Simulation summary

Calculations on Mn at the Bi position in BiSbTe3 (space group No. 10) (atomically ordered alloy) with DD-RSH-CAM (remark: this charge state isn't settled) yield a distance from the Mn atom to its nearest neighbour, Te (charge -1) of 2.94 Å and a displacement of the Mn atom from the lattice site (charge -1) of 0.13 Å.
With hybrid DFT (HSE06), we obtain for Mn on Mo's site in 2H-MoTe2 (space group P63/mmc) (remark: this charge state isn't settled) a distance from the Mn atom to its nearest neighbour, Te (charge 0) of 2.68 Å, a displacement of the Mn atom from the lattice site (charge 0) of 0.10 Å, a distance from the Mn atom to its nearest neighbour, Te (charge -1) of 2.67 Å, a displacement of the Mn atom from the lattice site (charge -1) of 0.17 Å, a distance from the Mn atom to its nearest neighbour, Te (charge -3) of 2.66 Å and a displacement of the Mn atom from the lattice site (charge -3) of 0.03 Å.